{"compound": "TiRuAgAl", "space_group": "I-4m2", "method": "r²SCAN+rVV10", "density of states within about 0.2 eV of the Fermi level [states/eV per atom]": 0.652, "mean Fermi velocity [10⁵ m/s]": 3.592}
{"compound": "La2LuNbO7", "space_group": "Ama2, no. 40", "method": "r2SCAN meta-GGA", "volume [Å³/atom]": 14.1}
{"compound": "MgCd3Ge2", "space_group": "Pn-3m", "method": "r2SCAN meta-GGA", "volume [Å³/atom]": 22.7}
{"compound": "Ti3NbCo4Cu2", "space_group": "Amm2, no. 38", "method": "vdW-DF2", "remark": "doubtful: it includes the strain energy of another functional's geometry", "energy of mixing from Ti2Co2Cu and Nb2Co2Cu in the P4/mbm structure [meV/atom]": 2.334}
{"compound": "Sc4IrNi2(0001) surface", "space_group": "R-3m, no. 166", "system": "14.4 Å film", "method": "HSE06 hybrid DFT", "density of states within about 0.2 eV of the Fermi level [states/eV per atom]": 0.376}
{"compound": "ScPtZn", "space_group": "P31m, no. 157", "system": "Sc_Zn^× defect, 27-atom cell, from the pure elements", "method": "HSE06 hybrid DFT", "remark": "doubtful: it includes the strain energy of another functional's geometry", "defect formation energy [eV]": -0.31}
{"compound": "LaCo2Pt3", "space_group": "Cmmm", "method": "r2SCAN meta-GGA", "volume [Å³/atom]": 17.4}
{"compound": "HHgOF", "space_group": "P212121, no. 19", "system": "Sb_Hg defect, 1 in 8", "method": "rVV10", "substitution energy [eV]": -1.82}
{"compound": "Zn2GeTe4(101) surface", "space_group": "I-42m, no. 121", "system": "16.0 Å film", "method": "HSE06 hybrid DFT", "computed smallest direct gap [eV]": 1.783}
{"compound": "ZrSnS4", "system": "sheet", "method": "HSE06 hybrid DFT", "electron affinity [eV]": 6.08}
{"compound": "Ta2WGe3Si3", "space_group": "C2, no. 5", "system": "Si_Ge^× defect (14-fold site), 27-atom cell, from the pure elements", "method": "r²SCAN+rVV10", "defect formation energy [eV]": -0.50}
{"compound": "Pd5Te", "space_group": "C2/m", "system": "(110) surface, 9.2 Å film", "method": "MS-B86bl", "computed band gap [eV]": 0.00, "experimental value": "bulk Pd5Te (phase not stated): band gap 0 eV (a metal, no gap)"}